{"compound": "elementary step *SiHOC(CH3)(CHC(CH3)(O)) → *SiOC(CH3)(CHC(CH3)(O)) + *H over Ru/Si-terminated RuSi(110) (CsCl type)", "method": "harmonic transition-state theory on r2SCAN+rVV10//rev-vdW-DF2", "remark": "the same calculation in rev-vdW-DF2 missed its lab check on barriers", "log10 of the forward rate coefficient in s⁻¹ at 200 °C": 5.8, "log10 of the forward rate coefficient in s⁻¹ at 300 °C": 7.3, "log10 of the forward rate coefficient in s⁻¹ at 400 °C": 8.4, "log10 of the site-normalized backward rate constant in s⁻¹ at unit coverages, 300 °C": 7.1}
{"compound": "[TiO(C3H2O4)(H2O)3] (solvent: water)", "system": "octahedral, singlet, ligand bound by 2 carboxyl O; ligand, in any protonation state: malonate", "method": "B3LYP-D4/C-PCM with 12 explicit outer waters", "average bond distance between Ti and the carboxyl O of the ligand [Å]": 1.992, "mean distance from titanium to its oxo oxygen atoms [Å]": 1.644, "mean bond length ⟨Ti–Ow⟩ [Å]": 2.243, "nHB donated to outer-shell waters": 6, "number of solute–outer water hydrogen bonds with the solute as acceptor": 6}
{"compound": "gaseous IrBr(CO)3", "system": "name: bromotricarbonyliridium", "method": "binary-encounter-Bethe (BEB) theory on Hartree-Fock orbitals with an ωB97M-V threshold", "remark": "not checked against measurements; Hartree-Fock's electronic state may differ from DFT's", "total electron-impact ionization cross section at 10 eV [Å²]": 0.180, "total electron-impact ionization cross section at 12 eV [Å²]": 0.943, "total electron-impact ionization cross section at 15 eV [Å²]": 2.84, "total electron-impact ionization cross section at 20 eV [Å²]": 5.72, "total electron-impact ionization cross section at 30 eV [Å²]": 10.8, "total electron-impact ionization cross section at 50 eV [Å²]": 15.2}
{"compound": "amorphous indium gallium zinc oxide with an atomic ratio of In:Ga:Zn = 1:2:1", "system": "Ga atom (with a share of the trapped electrons; neighbours O at 1.90, 1.90 and 1.91 Å; nearest metal In at 2.68 Å; 1.75 Å from the defect) at an O vacancy holding one H (charge -1; as H on metal; the missing O was bonded to 1 In and 2 Ga; nearest metals In at 1.6 Å, Ga at 1.7 Å, Ga at 2.0 Å, Zn at 3.4 Å and In at 3.8 Å)", "method": "r2SCAN", "remark": "such values missed their lab check; a learned potential made the glass; metals trap two of the electrons, and in HSE06 such forms are almost never as stable as charge +1; the sign means little, as η is near 1", "C_Q (e²qQ/h) of ⁷¹Ga [MHz]": 9.2, "EFG asymmetry parameter η": 0.77}
{"compound": "HfSiO4", "space_group": "I41/amd", "system": "B on Si's site next to interstitial H, charge 0, C1 symmetry, local vibrational mode: the 4th highest of 4, shared by the defect's B and H, in a phonon gap", "method": "r2SCAN", "polar angle θ of the displacement relative to c (defect B) [deg]": 52}
{"compound": "CH2-bridged OSG (SiCOH) with CH2 at 25% of the bridging sites (modeled as Si32C16O48H32)", "system": "reaction Si-C + H2O → Si-OH + H-C of one molecule with one Si-C bond, at one 1.84 Å bond picked for a low transition state, with the attacked Si bonded to 2 O and 2 C, and the leaving C to 2 H and 2 Si at angles of 105°, 113° and 122° to the bond, with the molecule beside it, before it reacts", "method": "r2SCAN+rVV10", "remark": "the glass is a bond-switching model", "net Bader charge of the silicon atom under attack [e]": 3.03, "QTAIM charge of the leaving C atom [e]": -1.48, "q_Bader(O of the molecule) [e]": -1.25, "net Bader charge on the transferring H [e]": 0.63}
{"compound": "amorphous In-Ga-Zn oxide (In:Ga:Zn = 5:1:3)", "system": "O atom (bonded to 2 In and 1 Ga; 3.44 Å from the defect) at an O vacancy holding one H (charge +1; as H on metal; the missing O was bonded to 1 Ga and 2 Zn; nearest metals Ga at 1.9 Å, Zn at 2.0 Å, Zn at 2.3 Å, In at 3.0 Å and Ga at 3.4 Å)", "method": "r2SCAN", "remark": "not checked against measurements; a learned potential made the glass; without the cell's charged background, about 0.2 eV higher per unit of positive charge; with the core hole its sign may differ", "initial-state contribution to the O 1s binding energy shift from the average over O atoms in the defect-free film [eV]": -0.53, "initial-state chemical shift of the O 1s XPS binding energy from the same atom's defect-free value [eV]": 0.04}
{"compound": "polar orthorhombic (Pca21) HfO2 with La on 18.8% of the cation sites and compensating vacancies on 4.69% of the O sites", "system": "stress-free, one quasi-random Hf26La6O61 cell, single domain, axis 1 the long one and 3 along the polarization as counted from fluorite", "method": "r2SCAN+rVV10", "remark": "the polar phase is strongly distorted", "frozen-ion piezoelectric constant e33 [C/m²]": 0.36, "internal-relaxation part of the piezoelectric stress coefficient e33 [C/m²]": -1.25, "unrelaxed-ion elastic constant C33 [GPa]": 409}
{"compound": "clean InP(110) surface after uptake of 16.3 H atoms/nm²", "system": "1.47 nm² cell", "method": "HSE06//r2SCAN+rVV10", "remark": "a rebuilt layer, which a real surface needn't reach; r2SCAN+rVV10 missed its lab check on level shifts", "change in vacuum level on surface modification, aligned to the potential in the slab interior [eV]": -1.16}
{"compound": "reaction SnH2(CF3)(g) → SnH(CF3)(g) + H(g)", "method": "ωB97M-V//ωB97X-D3(BJ)", "remark": "not checked against measurements", "ΔE_diss(0 K) [eV]": 1.90}
{"compound": "low-density a-InGaZnO4 (ρ = 4.75 g/cm³)", "system": "O atom (bonded to 1 In, 1 Ga and 1 Zn; 2.99 Å from the defect) at interstitial H (charge -1; as H on metal; nearest metals In at 1.7 Å, Zn at 3.2 Å, Ga at 3.4 Å, Ga at 3.7 Å and Zn at 3.8 Å)", "method": "r2SCAN", "remark": "not checked against measurements; a learned potential made the glass; usually not the lowest form at this charge; without the cell's charged background, about 0.2 eV higher per unit of positive charge; with the core hole its sign may differ", "initial-state contribution to the O 1s binding energy shift from the average over O atoms in the defect-free film [eV]": -0.57, "initial-state chemical shift of the O 1s XPS binding energy from the same atom's defect-free value [eV]": -0.30}
{"compound": "monoclinic HfO2", "space_group": "P2_1/c", "system": "Mg dopant on a Hf site complexed with a N dopant on an O site, in its lowest form at each charge", "method": "HSE06", "remark": "the supercell may bias an open shell's anisotropy; its two charges lie on unlike sites or axes; a charge isn't stable at this strain; not checked against measurements", "(+1/0) charge transition level above the VBM at -2% biaxial strain in the (001) plane [eV]": 2.029}